{"compound": "hexagonal YCo3B2", "space_group": "P6/mmm", "system": "under 10 GPa pressure", "method": "HSEsol", "remark": "without LO-TO splitting", "maximum zone-center phonon frequency (no LO-TO splitting) [cm^-1]": 661}
{"compound": "tetragonal Sn2GeSi5", "space_group": "P-42m", "method": "TPSS", "enthalpy of formation [eV/atom]": 0.14}